First-principles data

compound & symmetry & case & theory & energy of defect formation with the Fermi level at the gap centre [eV] \\
\hline
BiBO₃ (bismuth orthoborate) & P2₁/c & Eu_Bi, in the growth that favours it most & r2SCAN with HSE06 band edges & 0.53 \\